Simulation summary

When the reaction AlH3(NMe3) → AlH3* + NMe3 (AlH3(NMe3) = trihydrido(trimethylamine)aluminium) on methylated a-SiO2 representing SiOCH, with surface densities of 2.8 nm⁻² for Si-CH3 and 1.4 nm⁻² for OH (1.45 nm² supercell, gas pressure 10 Pa) is calculated with transition-state theory on rev-vdW-DF2//r²SCAN+rVV10 (remark: this method missed its lab check on sticking probabilities; one patch of a glass that a learned potential made; the saddle may be that of another motion; the slab may have a lower form; with estimated vibrations), the log10 of the rate constant of the reaction from the adsorbed state in s⁻¹ (250 °C) is 3.9.

We ran LAK on r²SCAN geometries on an O atom (bonded to 2 In, 1 Ga and 1 Zn; 3.03 Å from the defect) at an O vacancy (charge 0; the missing O was bonded to 2 Ga and 1 Zn; nearest metals Ga at 2.1 Å, Ga at 2.4 Å, Zn at 2.6 Å, In at 3.6 Å and In at 3.6 Å) in a-InGaZnO4 (low density, 4.75 g/cc) (remark: such values missed their lab check; a learned potential made the glass) and found that its quadrupole coupling C_Q of ¹⁷O is 3.20 MHz.

We ran rev-vdW-DF2//r²SCAN+rVV10 on tricarbonyl(2,3-dimethylbutadiene)ruthenium adsorbed on amorphous HfO2 with 6.7 OH/nm² (A = 1.19 nm² per cell) (remark: not checked against measurements; one patch of a glass that a learned potential made) and found that its molecular adsorption energy (negative if bound) is -0.86 eV.

We ran RPBE//rev-vdW-DF2 on the dissociation step *Mo(C2H5)Cl3 → *MoCl3 + *C2H5 on the (110) facet of Mo (remark: this method puts whole depositions too far uphill; a bond is so stretched that an adsorbate may be little more than its pieces) and found that its reaction energy (each species adsorbed separately) is 0.16 eV.

We ran r²SCAN on r²SCAN+rVV10 geometries on a C atom (in C2H5S; bonded to 3 H and C) of reacted EtSH (split into C2H5S (on Si) and H (on Si)) on bare (100)-oriented silicon surface with asymmetric dimers in a primitive (2×2) pattern (θ = 0.85 nm⁻²) (remark: other products may be lower) and found that its Bader charge of C (ground state) is 0.03 e, its Bader charge of C (with the core hole, counting its charge) is -1.07 e and its adsorbate's gain of Bader electrons with the core hole (which overstates the charge transfer) is 0.18.